Calculated properties

Compound	Symmetry	Case	Theory	Energy relative to the unstrained cell [meV/atom]	Uniaxial stress, positive in tension [GPa]
B<sub>2</sub>Fe<sub>3</sub>Ni	Fmm2, no. 42	-3% uniaxial strain along [001], other dimensions held	MACE-MPA-0 (machine-learned potential)	11.31	-13.87